Simulation summary

| crystal | system | theory | remark | segregation energy at the most stable site, relative to the most stable site in bulk Cu (negative = bound) [eV] |
|---|---|---|---|---|
| Cl at the Σ13 (510)[001] symmetric tilt grain boundary in fcc Cu | 1.02 solute atoms per nm² | DFT-r2SCAN | this method missed its lab check | -1.40 |